Task: estimate the r2SCAN+SOC result for Mg4Ag2Au4InHg (space group P2/m).
Answer: average DOS within approximately ±0.4 eV of the Fermi level 0.245 states/eV per atom

Task: estimate the HSE06 result for Y4Bi3 (space group I-43d).
Answer: average DOS within approximately ±0.4 eV of the Fermi level 0.860 states/eV per atom

Task: estimate the r²SCAN result for B19 VPt (space group Pmma).
Answer: average DOS within approximately ±0.4 eV of the Fermi level 0.978 states/eV per atom

Q: What does r²SCAN give for a neutral Al-on-Pt antisite (4-fold site) in Sr2Pt3PdAl4 (space group P-4m2) (30-atom cell)?
A: The average DOS within approximately ±0.4 eV of the Fermi level is 0.466 states/eV per atom.

Q: What does HSE06 give for the point defect Zr_Sr in SrPt2Zn3 (space group P6/mmm) (1 in 6)?
A: The average DOS within approximately ±0.4 eV of the Fermi level is 0.319 states/eV per atom.

Task: estimate the BEEF-vdW result for the point defect La_Ca (next to 6 As and 6 Cu) in Ca3Cu2Ni2As4 (space group P-3m1) (1 in 9).
Answer: average DOS within approximately ±0.4 eV of the Fermi level 0.392 states/eV per atom

Q: What does HSEsol give for a neutral Mg-on-Al antisite in Ca3Mg2Al (space group P2/m) (48-atom cell)?
A: The average DOS within approximately ±0.4 eV of the Fermi level is 0.576 states/eV per atom.

Q: What does r2SCAN+SOC give for the neutral point defect Vac_Ir in VIr2Co (space group P4/mmm) (32-atom cell)?
A: The average DOS within approximately ±0.4 eV of the Fermi level is 0.735 states/eV per atom.

Q: What does GGA-PBEsol give for Sn substituting for Mg (13-fold site) in Mg2Ga (space group P-62m) (1 in 18) (remark: doubtful)?
A: The average DOS within approximately ±0.4 eV of the Fermi level is 0.345 states/eV per atom.

Task: estimate the r²SCAN result for the neutral point defect C_i in RuPt4NiGe4 (space group Amm2) (30-atom cell).
Answer: average DOS within approximately ±0.4 eV of the Fermi level 0.439 states/eV per atom

Task: estimate the vdW-DF3-opt2 result for the neutral point defect Pd_i in Ba5Pd2Bi (space group Fmmm) (32-atom cell).
Answer: average DOS within approximately ±0.4 eV of the Fermi level 0.786 states/eV per atom

Q: What does BLYP give for the neutral point defect Ir_Al in Ir3InAl2 (space group P4/mmm) (24-atom cell)?
A: The average DOS within approximately ±0.4 eV of the Fermi level is 0.380 states/eV per atom.

Task: estimate the r2SCAN+rVV10 result for the point defect Te_Se (site 3 of 4) in TaMo3S4Se4 (space group P1) (1 in 8).
Answer: average DOS within approximately ±0.4 eV of the Fermi level 0.281 states/eV per atom

Q: What does GGA-PBEsol give for a neutral Au-on-Hf antisite in Hf3AuN (space group Pm-3m) (40-atom cell)?
A: The average DOS within approximately ±0.4 eV of the Fermi level is 0.555 states/eV per atom.

Q: What does LDA give for Sr2AuZn4Sn3 (space group P-4m2)?
A: The average DOS within approximately ±0.4 eV of the Fermi level is 0.337 states/eV per atom.

Q: What does GGA-PBEsol give for the point defect Pt_Ni in Fe3Co3Ni2 (space group R-3m) (25% Pt)?
A: The average DOS within approximately ±0.4 eV of the Fermi level is 1.247 states/eV per atom, the spin polarisation near the Fermi level is -40.85 %, the net spin magnetic moment per cell is 27.1 Bohr magnetons and the maximum spin magnetic moment on a single atom is 2.599 Bohr magnetons.

Task: estimate the HSE06 result for the point defect In_Ge (next to 3 Ge and 1 Sn) in Sn3Ge2 (space group Cm) (1 in 12).
Answer: average DOS within approximately ±0.4 eV of the Fermi level 0.135 states/eV per atom

Task: estimate the r²SCAN result for the point defect Mn_Mo in NbMoSi (space group P-62m) (11.1% Mn).
Answer: average DOS within approximately ±0.4 eV of the Fermi level 0.376 states/eV per atom

Task: estimate the mBEEF result for Mo2W2ReS9Te (space group Cm).
Answer: average DOS within approximately ±0.4 eV of the Fermi level 0.327 states/eV per atom, spin polarisation near the Fermi level 13.32 % and maximum spin magnetic moment on a single atom 0.506 Bohr magnetons

Task: estimate the GGA-PBEsol result for the neutral point defect Ir_Co (next to 4 Si) in IrCo3Si2 (space group Pmc21) (24-atom cell).
Answer: average DOS within approximately ±0.4 eV of the Fermi level 0.832 states/eV per atom, spin polarisation near the Fermi level -5.64 %, net spin magnetic moment per cell 3.173 Bohr magnetons and maximum spin magnetic moment on a single atom 0.520 Bohr magnetons

Task: estimate the LDA result for the neutral point defect C_i in Zr4InC2S (space group P-6m2) (32-atom cell) (remark: doubtful: the average over energy may be far from the value at the Fermi level itself, and can even change the other way).
Answer: average DOS within approximately ±0.4 eV of the Fermi level 0.341 states/eV per atom

Task: estimate the HSE06 result for Ag substituting for V in A15 V3Au (space group Pm-3n) (1 in 24).
Answer: average DOS within approximately ±0.4 eV of the Fermi level 0.784 states/eV per atom

Q: What does r2SCAN+rVV10 give for Ir4Pt4Cu3Ni3 (space group P1)?
A: The average DOS within approximately ±0.4 eV of the Fermi level is 1.159 states/eV per atom.

Q: What does AM05 give for MgLa2Sn8 (space group Cmmm)?
A: The average DOS within approximately ±0.4 eV of the Fermi level is 0.543 states/eV per atom.